Simulation summary

Compound	Space group	Case	Theory	Remark	Result
O replacing As near the interface of Al2O3 on As-terminated In0.5Ga0.5As(001)	-	9.4 Å into the In0.5Ga0.5As from interface 2, the lower As-terminated (001) face of In0.5Ga0.5As against Al2O3, at a site bonded to 2 Ga + 2 In	DFT-r2SCAN	one site in one model; shallow levels aren't counted	stable charge across the gap of In0.5Ga0.5As 1 e
a free-standing (110) film of 6 cation layers cut from rutile (P42/mnm) TiO2	-	2×1 cell, bare, doped with 2 In for Ti and 1 O vacancy per 38 Å² cell, dopants in the outermost cation layer	r²SCAN+rVV10	not checked against measurements; the k-mesh can miss a band edge	ionisation energy (face near the dopants) 7.18 eV; ionisation energy (far face) 7.65 eV; electron affinity (face near the dopants) 4.81 eV; electron affinity (far face) 5.28 eV; calculated band gap (counting any surface states) 2.37 eV
hafnium zirconate (HfZrO4)	#7	W substitutional on Hf adjacent to an O vacancy, ferroelectric orthorhombic phase with alternating (001) planes of Hf and Zr, q = +3, S = 1/2, at the O site neighboring 2 Hf and 2 Zr at 2.19 Å on average, near-C1 symmetry	DFT-HSE06	-	net spin on all the Hf atoms 0.01 electrons; net spin on all the O atoms 0.22 electrons; net spin on all the W atoms 0.73 electrons; net spin on all the Zr atoms 0.04 electrons
low quartz (silicon(IV) oxide)	-	C substitutional on O adjacent to Li at an interstitial site, total spin moment of 2 μB in the +1 charge state and 1 μB in the 0 charge state, with a metastable structure in the 0 charge state	DFT-HSE06	the pair isn't bound at some charges	transition level above valence band (+1/0) 3.43 eV; transition level below conduction band (+1/0) 4.39 eV
an O vacancy near the interface of Hf0.5Zr0.5O2/SiO2 on Si(001)	-	2.6 Å into the amorphous SiO2 from interface 4, the lower (001) face of Si against SiO2, at a site bonded to 2 Si, Fermi level at the VBM of Si, against O2 molecules	DFT-HSE06	one site in one model; includes a wider rearrangement of the stack; not converged with the cell's size; not checked against measurements	formation energy (charge +2) 5.44 eV; formation energy (charge 0) 5.48 eV
CH2CH(ads) → CH2C(ads) + H(ads) on the Ir(100) surface	-	-	r²SCAN+rVV10//rev-vdW-DF2	not checked against measurements	reaction energy (each species adsorbed separately) -0.28 eV
reaction of adsorbed cyclo[C(CHCH2)CH(O)CHCHCH] with adsorbed O to adsorbed cyclo[C(CHCH)CH(O)CHCHCH] and OH on Rh(100)	-	-	RPBE//rev-vdW-DF2	not checked against measurements	reaction energy (each species adsorbed separately) 0.05 eV
amorphous phase of Si4O5N2	-	reaction Si-O + HBr → Si-Br + H-O of one molecule with one Si-O bond, one representative site, d(Si–O) = 1.66 Å, ∠Si–O–Si = 93°, attacked Si bound to 3 O + 1 N, leaving O to 2 Si	PBE0-D3(BJ) on r²SCAN+rVV10 geometries	barely checked against measurements; a learned potential made the glass; probably about 0.2 eV too low, to judge by coupled cluster on molecules; the attacked bond doesn't fully break	transition-state energy (relative to the free gas and the empty glass) 2.11 eV; activation barrier (from the molecule's lowest state beside the bond) 0.82 eV
TS for gas-phase protolytic ligand exchange between PtF6 and (CH3)2NNH2 forming Pt(CH3N(CH3)NH)F5 with release of HF	-	step 2 of the 2-step path with 2S+1 = 1	ωB97X-D3(BJ)	-	Pt-F distance (bond that the reaction breaks) 2.88 Å; Pt-F Mayer bond order (bond that the reaction breaks) 0.10; H-N distance (bond that the reaction breaks) 3.43 Å; H-N Mayer bond order (bond that the reaction breaks) 0.00; Pt-N distance (bond that the reaction forms) 3.35 Å; Pt-N Mayer bond order (bond that the reaction forms) 0.03
amorphous Ga-Zn oxide (Ga:Zn = 2:1)	-	O atom (bonded to 2 Ga and 1 Zn; 3.56 Å from the defect) at interstitial H (charge +1; as a hydroxyl; nearest metals Ga at 2.3 Å, Ga at 2.4 Å, Ga at 2.6 Å, Ga at 3.3 Å and Ga at 3.3 Å)	HSE06 on r²SCAN geometries	such values missed their lab check; a learned potential made the glass	quadrupole coupling C_Q of ¹⁷O 4.28 MHz
amorphous HfF4	-	ligand transfer F* + Ga(CH3)3 → CH3* + GaF(CH3)2, which hands CH3 to a top Hf atom (originally bonded to 6 F), 1.39 nm² cell	r²SCAN+rVV10	this method missed its lab check on barriers; a higher saddle may lie on the way; a more strongly bound state lies off this path; one site of one small amorphous model	overall barrier (largest rise from any state to a later one, desorption included) 1.95 eV
HCOOH* + O* → HCOO* + OH* over Ru(10-15) at an O precoverage of 8.9 per nm²	-	cell cross-section 1.35 nm^2	harmonic transition-state theory on rev-vdW-DF2	this method missed its lab check on clean surfaces' barriers; the layer rearranges into a higher form than its reference, and a lower one may exist; the search may have missed a lower arrangement of the layer	log10 of the backward rate constant in s⁻¹ (300 °C, per site at unit coverages) 6.4
additional H atom in a-W2C	-	highest transition state along the easiest infinite diffusion path in a single cell, W neighbor distances 1.76/1.77/1.81 Å	DFT-r2SCAN	a learned potential made the glass	Bader charge of H -0.49 e; rough partial volume of H 2.7 Å³; largest displacement of a host atom (one of W) 0.14 Å
exit-channel complex of the gas-phase TaH2I3 + AlH3 → TaH3I2 + AlH2I ligand exchange	-	2S+1 = 1	ωB97X-D3(BJ)	-	H-Al Mayer bond order (additional bond between the two reactants) 0.43; total Hirshfeld charge on the first reactant's atoms -0.03 e
4-atom Pd cluster on the Pt(111) surface	-	lowest-energy structure found, unreacted with the surface	RPBE	the same calculation in r2SCAN+rVV10 missed its lab check; this method wrongly makes the bulk metal magnetic	energy per atom relative to the bulk metal 0.30 eV
gaseous Rh(iPr-amd)(CO)	-	name: carbonyl(N,N'-diisopropylacetamidinato)rhodium	binary-encounter-Bethe (BEB) theory on G0W0 levels//ωB97X-D3(BJ)	not checked against measurements	total electron-impact ionization cross section at 50 eV 36.2 Å²; total electron-impact ionization cross section at 70 eV 38.3 Å²; total electron-impact ionization cross section at 100 eV 37.4 Å²; total electron-impact ionization cross section at 200 eV 30.0 Å²; total electron-impact ionization cross section at 500 eV 17.7 Å²; total electron-impact ionization cross section at 1000 eV 10.8 Å²
Ge4SeS3	#2	F at an interstitial site, atomically ordered alloy, each species in equilibrium with its pure elemental phase	DFT-HSE06	a lower state may be missing; not checked against measurements	formation energy with Fermi level in mid gap -2.22 eV; most stable charge with Fermi level in mid gap 1 e; formation energy with Fermi level at valence band top (charge +1) -3.04 eV; formation energy with Fermi level at valence band top (charge -1) -1.02 eV
individual Ti atom on the (111) surface of Pd	-	-	r²SCAN+rVV10	this method missed its lab check on metal adatoms; the slab's magnetism may be an artefact	adsorption energy from the free atom (negative if bound) -5.900 eV
reaction H2* → 2 H* on Ru/Si-terminated CsCl-type RuSi(110) precovered with 8.2 Cl per nm²	-	cell cross-section 0.97 nm^2	harmonic transition-state theory on r²SCAN+rVV10//rev-vdW-DF2	the same calculation in rev-vdW-DF2 missed its lab check on clean surfaces' barriers; the layer rearranges into a higher form than its reference, and a lower one may exist; the layer has a lower arrangement that the search missed; the surface itself rearranges; the search may have missed a lower arrangement of the layer	log10 of the forward rate constant in s⁻¹ (200 °C) 6.1; log10 of the forward rate constant in s⁻¹ (300 °C) 7.2; log10 of the forward rate constant in s⁻¹ (400 °C) 8.1
6-atom Mg cluster on the bare TiC(100) surface	-	no reaction with the surface	r²SCAN+rVV10	this method missed its lab check; a larger cell may hold a lower, longer shape	energy of the heaped or upright form less the flat-lying form 0.74 eV
Ge(100)-(2×1), OH + H on every dimer, non-alternating (all OH on the same side of the dimer row)	-	reaction O-H* + InMe3 → O-InMe2* + CH4 (first ligand exchange), periodic surface cell, 1.28 nm²	transition-state theory on RPBE//r²SCAN+rVV10	r2SCAN+rVV10 missed its lab check on barriers	log10 of the rate of crossing the barrier in s⁻¹ (from the gas at 1 Torr, per free site, 100 °C) -8.3; log10 of the rate of crossing the barrier in s⁻¹ (from the gas at 1 Torr, per free site, 200 °C) -6.7; log10 of the rate of crossing the barrier in s⁻¹ (from the gas at 1 Torr, per free site, 300 °C) -5.6; log10 of the rate of crossing the barrier in s⁻¹ (from the gas at 1 Torr, per free site, 400 °C) -4.8
Si2H6* → 2 SiH3* on Si-terminated Mo3Si(110) with 7.4 nm⁻² of preadsorbed Br	-	cell cross-section 1.35 nm^2	rev-vdW-DF2	this method missed its lab check on clean surfaces' barriers; the saddle has no imaginary mode on a rigid slab; the layer rearranges into a higher form than its reference, and a lower one may exist; the saddle is mainly another motion than the bond's breaking	activation barrier from the adsorbed reactant 3.16 eV; energy of the transition state relative to the gas-phase reactant 2.85 eV
the gas-phase ligand exchange Rh(C2H5)2Cl + Zn(C2H5)2 → Rh(C2H5)3 + Zn(C2H5)Cl	-	-	ωB97M-V//ωB97X-D3(BJ)	not checked against measurements; the saddle lies below the separated products	activation enthalpy at 298 K (from separated reactants, singlet path) -64.9 kJ/mol
gas-phase dissociative ionization e⁻ + Pt(MeCp)Me2(NH2) → PtMe2(NH2)⁺ + MeCp + 2 e⁻	-	-	PBE0-D3(BJ)//ωB97X-D3(BJ)	not checked against measurements	thermochemical threshold energy at 0 K 9.76 eV
a-In-Ga-O (cation ratio In:Ga = 3:1)	-	O atom (bonded to 1 In and 2 Ga; to 2 In and 2 Ga without the defect; 3.70 Å from the defect) at interstitial H (charge +1; as a hydroxyl; nearest metals Ga at 2.4 Å, In at 2.6 Å, In at 2.7 Å, In at 2.9 Å and In at 3.1 Å)	DFT-r2SCAN	such values missed their lab check; a learned potential made the glass	quadrupole coupling C_Q of ¹⁷O 4.69 MHz; field-gradient asymmetry η 0.85
gaseous GaH2F	-	name: fluorodihydridogallium	binary-encounter-Bethe (BEB) theory on G0W0 levels//ωB97X-D3(BJ)	not checked against measurements	electron energy at the peak of the ionization cross section 97 eV
monoclinic hafnium(IV) oxide	-	Nb substitutional on Hf adjacent to a S substitutional on O, most favourable atomic arrangement for each defect charge	DFT-HSE06	not checked against measurements	relaxation volume (charge -1, Fermi level at the valence band top) 4.8 Å³; relaxation volume (charge -1, Fermi level at the conduction band bottom) 4.8 Å³
protonolysis channel of the gas-phase ScCl3 + CH3C(O)OH reaction leading to Sc(CH3C(O)O)Cl2 + HCl	-	-	ωB97X-D3(BJ)	-	reaction entropy at 298 K and 1 bar -27.8 J/(mol K); zero-point contribution to the reaction enthalpy -11.7 kJ/mol
HBr adsorbed on GaN(10-10), with one F on each top Ga and one H on each top N	-	coverage 1.01 per nm², intact	ωB97M-V//r²SCAN+rVV10	not checked against measurements	adsorption energy (negative if bound) -0.48 eV
aqueous [SiO(C7H4O3)(OH)2]²⁻	-	tetrahedral, singlet, ligand bound by 1 phenolic O; ligand, in any protonation state: salicylate	ωB97M-V/SMD//B3LYP-D4 with no outer waters	-	HOMO energy -8.636 eV; LUMO energy (may be a diffuse state) 0.924 eV; continuum solvation energy -824.2 kJ/mol; dipole moment (about the center of mass) 17.43 D
hydroxylated rutile SnO2(110) with terminal OH at 4.7 nm⁻² and bridging OH at 4.7 nm⁻²	-	reaction O-Sn(NMe2)3* + O3 → O-Sn(NMe2)2(NMeCH2-OOOH)* (oxidant's insertion; following O-H* + Sn(NMe2)4 → O-Sn(NMe2)3* + HNMe2; the grafted Sn is bonded to one O and one OH of the surface), periodic surface cell, 1.29 nm²	r²SCAN+rVV10	sensitive to the slab's thickness; the starting surface has a lower form	zero-point correction to the activation barrier (from an intermediate) 0.01 eV; zero-point correction to the transition-state energy (relative to the separated reactants) -0.08 eV; zero-point correction to the reaction energy (from the separated reactants to the product) 0.15 eV
an O vacancy in amorphous Sn-Zn oxide (Sn:Zn = 2:1)	-	mean over sites	DD-PBE0	a learned potential made the glass; not checked against measurements	lowest single-hop barrier (charge +2, the vacancy moves) 0.72 eV